* alpha-quartz SiO2 [P3221], B(Si)-F(i) pair, charge -1, spin 1/2, about C1 symmetry, nucleus: O with 2 Si at 1.66 to 1.84 Å, part of the defect and with the most spin: r²SCAN on HSE06 geometries N↑ − N↓ in the atom's Voronoi cell 0.508 electrons
* 4H-SiC [P63mc], N on C's site next to a vacancy of Si, 4H polytype, charge -2, spin 1/2, on the hexagonal site of C and the quasi-cubic site of Si, about C1 symmetry, nucleus: Si with 4 C at 1.84 to 1.90 Å, 1.84 Å from the atom with the most spin: DD-PBE0 on HSE06 geometries N↑ − N↓ in the atom's Voronoi cell 0.016 electrons
* Si-I, Ag(Si)-H(i) pair, charge +1, spin 1/2, about C1 symmetry, nucleus: Si with 4 Si at 2.36 to 2.37 Å, 3.76 Å from the atom with the most spin: DD-PBE0 on HSE06 geometries N↑ − N↓ in the atom's Voronoi cell 0.031 electrons
* ZB InP, V(P) center, charge 0, spin 1/2, about D2d symmetry, nucleus: P with 4 In at 2.55 to 2.57 Å, 2.57 Å from the atom with the most spin, mean of 8 alike: PBEsol on HSE06 geometries (remark: this charge is never the stable one; a mean over unlike nuclei or directions) N↑ − N↓ in the atom's Voronoi cell 0.038 electrons
* monoclinic HfO2, F(O)-H(i) pair, charge +1, spin 1/2, on the O site with 3 Hf at a mean 2.08 Å, about C1 symmetry, nucleus: Hf with 7 O at 2.03 to 2.29 Å, 3.53 Å from the atom with the most spin: r²SCAN on HSE06 geometries (remark: this charge is never the stable one) N↑ − N↓ in the atom's Voronoi cell 0.015 electrons
* beta-Si3N4 [P63/m], Mn(Si) center, charge -1, spin 2, about Cs symmetry, nucleus: Si with 4 N at 1.69 to 1.74 Å, 3.04 Å from the atom with the most spin: HSE06 N↑ − N↓ in the atom's Voronoi cell 0.012 electrons, s contribution to the site's PAW-sphere spin magnetisation 0.003 electrons, p-orbital spin population in the atom's PAW sphere 0.005 electrons, atomic d spin population ρ_d (PAW sphere) 0.003 electrons
* zincblende SiGe, V(Ge)-V(Si) pair, an ordered alloy, charge -1, spin 1/2, about C1 symmetry, nucleus: Si with 3 Ge at 2.40 to 2.51 Å, 5.75 Å from the atom with the most spin: PBEsol on HSE06 geometries (remark: the ground state is unsure; sensitive to the k-mesh) N↑ − N↓ in the atom's Voronoi cell 0.005 electrons